Crystal, Symmetry, Method, B_0 [GPa]
Cd8Zn4SeS7Te4, P1, PET-MAD-S 1.6 (machine-learned potential), 53